Simulation summary

With r2SCAN, we obtain for Co7TiSc11B16 (space group P6/mmm, No. 191) (remark: the magnetic order is undecided) a magnetization M of 0.28 μB/atom.
Calculations on Sc2WTe5 (space group P312) with r2SCAN+rVV10 yield a magnetization M of 0.00 μB/atom.
With r2SCAN, we obtain for TiAlScO5 (space group Cc, No. 9) a magnetization M of 0.00 μB/atom.
Calculations on GeMoO5 (space group Ima2, No. 46) with r2SCAN yield a magnetization M of 0.00 μB/atom.
With r2SCAN, we obtain for ScSiCN (space group P6_3mc, No. 186) a magnetization M of 0.00 μB/atom.
Calculations on AuKTe (space group Pmma, No. 51) with r2SCAN+rVV10 yield a magnetization M of 0.00 μB/atom.
With r2SCAN, we obtain for copper zinc germanium sulfide (space group P-42m, No. 111) a magnetization M of 0.00 μB/atom.
Calculations on Ru3MnSi4 (space group R3, No. 146) with PBEsol (remark: the magnetic order is undecided) yield a magnetization M of 0.09 μB/atom.